According to HSE06, orthorhombic CaInClBr₂ (space group Cmcm) has a formation energy from the elements of -1.76 eV/atom.
At the LDA level, Te(Br) in a sheet of Sr₂SeBr₂ (1 out of 14) shows a total magnetization of the cell of 1 μ_B.
According to OFR2, Ta substituting for Y (site 2 of 3) in monoclinic Y2O3 (space group C2/m) (1 in 18) has a total magnetization of the cell of 2 μ_B and a largest on-site spin moment of 0.938 μ_B.
According to r2SCAN+SOC, V(C)⁰ (next to 3 Nb and 3 W) in hexagonal Nb₂WAlC₂ (space group P6₃mc) (relative to the pure elements, supercell of 48 atoms) has a formation energy E_f of 0.45 eV.
At the r2SCAN+rVV10 level, V(Au)⁰ (next to 1 Au, 1 In and 6 Sn) in trigonal PdAu₃In₃Sn₃ (space group P3m1) (periodic cell with 30 atoms) shows a N(E) within ~0.4 eV of EF of 0.335 states/eV per atom.
According to r2SCAN, SrMgZnAuGa2 (space group C2/m) has an atomic volume of 21.0 Å³ per atom.
At the rMS-RPBEl level, Ga(Mg)⁰ in trigonal Mg₃Y₃PdGa₂ (space group P31m) (relative to the pure elements, supercell of 27 atoms) (remark: doubtful: it includes the strain energy of another functional's geometry) shows a formation energy E_f of -0.77 eV.
According to HSE06, the (010) surface of orthorhombic-I HfO2 (space group Pbca) (15.0 Å film) has a theoretical E_gap of 5.39 eV. As measured, bulk HfO2 (monoclinic, P21/c) has a band gap of 5.7 eV.
At the HSE06 level, Re substituting for Ge in alpha-GeTe (space group R3m) (1 in 27) shows a unit-cell edge length a of 4.156 Å, a c of 11.01 Å, a ⟨d⟩ from the doped site to its 6 NNs of 2.775 Å and a ΔV/V (per-atom volumes) of -1.653 %.
At the r2SCAN level, a neutral O interstitial in Na2B2Se7 (space group P-1) (44-atom cell, from the pure elements) shows a formation energy E_f of -1.33 eV.
At the rMS-RPBEl level, a neutral Ni vacancy (site 3 of 4) in Ca3Ni8In (space group R3m) (36-atom cell, from the pure elements) (remark: doubtful: it includes the strain energy of another functional's geometry) shows a formation energy E_f of 1.30 eV.
At the SevenNet-0 (machine-learned potential) level, CsBi2F7 (space group Cmmm) (remark: without LO-TO splitting) shows a highest-frequency Γ mode without LO–TO splitting of 422 cm^-1.
At the HSE06 level, In(Ta) in hexagonal Ba₄Ta₂O₉ (space group P6₃/m) (1 out of 4) shows a theoretical width of the largest electronic gap close to EF of 3.278 eV, a theoretical energy separation between the highest filled and lowest empty states of 1.131 eV, a total magnetization of the cell of 2 μ_B and a largest on-site spin moment of 0.547 μ_B.
At the HSE06 level, V(H)⁰ in trigonal K₂AgCoH₆ (space group P3̄m1) (periodic cell with 30 atoms) shows a theoretical width of the largest electronic gap close to EF of 2.150 eV, a theoretical energy separation between the highest filled and lowest empty states of 2.150 eV, a total magnetization of the cell of 1 μ_B and a largest on-site spin moment of 0.692 μ_B.
According to r2SCAN, tetragonal Ni₁₈Al₄GaSi (space group I4/mmm) has a formation energy from the elements of -0.41 eV/atom.
At the r2SCAN+SOC level, the (110) surface of Sn3Te (space group P4/mmm) (6.1 Å film) shows a workfunction of 4.52 eV.
According to PBEsol+DMFT, Bi(W) in rhombohedral Cr₂Ti₂WC₅ (space group R3̄m) (1 out of 4) has a maximum dynamically screened moment of a d shell in the paramagnetic state of 0.954 μ_B and a maximum equal-time d-shell moment of 2.117 μ_B.
At the r2SCAN level, Ba7Al4Ge9 (space group Fmm2) shows a unit-cell edge length a of 10.39 Å, a unit-cell edge length b of 25.77 Å and a c of 8.712 Å.
At the HSE06 level, the (110) facet of cubic ScMnRh₂ (space group Fm3̄m) (8.7 Å thin film) shows a net magnetic moment μ of 1.24 μ_B/atom.
According to optPBE-vdW, a neutral Ta vacancy (next to 3 C and 3 N) in Ta4WC2N3 (space group Cm) (30-atom cell) has a N(E) within ~0.4 eV of EF of 0.313 states/eV per atom.
At the HSE06 level, the (001) surface of SnN2 (space group Pa-3) (12.7 Å film) shows a theoretical minimum direct band gap of 1.641 eV.
According to rVV10, Co substituting for Pd in PdSe2 (space group P21/c) (1 in 12) has a unit-cell edge length a of 4.084 Å, a unit-cell edge length b of 6.044 Å, a c of 6.146 Å, a ⟨d⟩ from the doped site to its 4 NNs of 2.412 Å and a ΔV/V (per-atom volumes) of -5.184 %.
According to HSE06, Si(C) (site 5 of 6) in trigonal HfTaNbC₃ (space group P3m1) (1 out of 24) has a substitution energy E_sub of 2.38 eV.
According to r2SCAN, tetragonal Sr₂SnO₄ (strontium orthostannate) (space group P4₂/ncm) has a unit-cell edge length a of 5.773 Å and a c of 12.50 Å.